Calculated properties

According to PBEsol, a Cd(Ga) center in orthorhombic Ga2AlN3 in Immm, No. 71 (site fraction 1/10) has a lattice parameter a of 2.972 Å, a b lattice parameter of 4.203 Å, a c-axis length of 8.941 Å, an avg. dopant–NN distance (6 neighbors) of 2.243 Å and a volume change per atom of 2.878 %.
At the PBE level, a (11-20) slab of rhombohedral GeSiCSn in R3m, No. 160 (3.8 Å thick film) shows an electron affinity of 4.0 eV.